Compound; Case; Theory; Remark; Result
6-atom Ru cluster on the bare TiN(100) surface; lowest-energy structure found, unreacted with the surface; RPBE; the same calculation in r2SCAN+rVV10 missed its lab check; "average adatom–adatom binding energy per atom of the cluster, isolated-adatom reference (positive = attractive) 1.12 eV; adatom detachment energy (one atom, final state an isolated adatom) 1.15 eV; formation energy per atom relative to the bulk metal 1.71 eV; average binding energy per atom of the supported cluster, free-atom reference (positive = bound) 4.26 eV; splitting energy into 4-atom + 2-atom adsorbed clusters 2.35 eV; splitting energy into 3-atom + 3-atom adsorbed clusters 2.49 eV"
a 3-atom Ta cluster on bare Si(100), with buckled dimers (p(2×2)); lowest form found, unreacted with the surface; PBEsol; "the same calculation in r2SCAN+rVV10 missed its lab check; may include a change of the surface itself; an atom lies within the surface; rests on an intact structure that is metastable against reacting with the surface; the flat form isn't level"; "average adatom–adatom binding energy per atom of the cluster, isolated-adatom reference (positive = attractive) -0.05 eV; adatom detachment energy (one atom, final state an isolated adatom) 0.59 eV"
Ir_n (n = 5) on an α-cristobalite SiO₂(101) slab carrying 4.9 surface NH₂ groups/nm²; lowest-energy structure found, unreacted with the surface; PBEsol; "the same calculation in r2SCAN+rVV10 missed its lab check; may include a change of the surface itself; rests on an intact structure that is metastable against reacting with the surface; the surface is metastable, as it has a lower form"; "average adatom–adatom binding energy per atom of the cluster, isolated-adatom reference (positive = attractive) 1.24 eV; adatom detachment energy (one atom, final state an isolated adatom) 1.74 eV; formation energy per atom relative to the bulk metal 3.34 eV; average binding energy per atom of the supported cluster, free-atom reference (positive = bound) 5.04 eV"